First-principles data

VMo2CrN4 (P3m1), (11-20) surface, 4.2 Å film
functional: r2SCAN+rVV10
density of states within about 0.2 eV of the Fermi energy: 0.600 states/eV per atom

Al$_3$InN$_2$P$_2$ (P3m1)
functional: DFT-HSE06
density of states within about 0.2 eV of the Fermi energy: 0.069 states/eV per atom

(10$\bar{1}$0) Al$_2$ZnY$_3$ surface (P$\bar{3}$m1), thickness t = 4.4 Å
functional: DFT-HSE06
density of states within about 0.2 eV of the Fermi energy: 0.578 states/eV per atom

(010) Au$_2$La$_3$Si$_4$ surface (C2/m), thickness t = 8.5 Å
functional: BEEF-vdW
density of states within about 0.2 eV of the Fermi energy: 0.497 states/eV per atom